Simulation summary

crystal, theory, remark, result
P-3m1 Pr2O2S(01-11) on R-3m MgCN2(01-12), r2SCAN+rVV10, -, ideal work of separation (W_sep) 0.68 J/m2; shortest distance across the interface 2.02 angstrom; interface dipole barrier 0.35 eV
Rh2P (111)/GeSe (100) interface, r2SCAN+rVV10, this method failed a lab check: work of separation, ideal work of separation (W_sep) 1.28 J/m2
hexagonal La (0001)/LaSn3 (111) interface, r2SCAN+rVV10, -, ideal work of separation (W_sep) 1.77 J/m2; shortest distance across the interface 3.18 angstrom; contact potential difference V_CPD -0.36 eV
Sr2NBr (10-14)/SiC (110) (F-43m) interface, r2SCAN+rVV10, -, ideal work of separation (W_sep) 1.75 J/m2; shortest distance across the interface 1.81 angstrom; interface dipole barrier -3.06 eV
Pr (0001)/Ba2ZnO3 (001) interface, r2SCAN+rVV10, this method failed a lab check: work of separation, ideal work of separation (W_sep) 1.19 J/m2
hexagonal Co (10-10)/AgScSe2 (10-12) interface, r2SCAN+rVV10, this method failed a lab check: work of separation, ideal work of separation (W_sep) 2.16 J/m2
Au (111)/Si-terminated W5Si3 (110), r2SCAN+rVV10, -, separation work 2.30 J/m2; adhesion work (no more than twice the surface energy of the metal) 2.30 J/m2; contact angle θ 29 degrees; equilibrium interface separation d_eq 1.72 angstrom
Ta5B6 (111)/LaSeF (10-10) interface, r2SCAN+rVV10, this method failed a lab check: work of separation, ideal work of separation (W_sep) 0.87 J/m2